Simulation summary

Crystal & Symmetry & Functional & Magnetic moment [μB per atom] \\
\hline
Sr₃RhCrO₆ & R3̄c & DFT-r2SCAN & 0.0 \\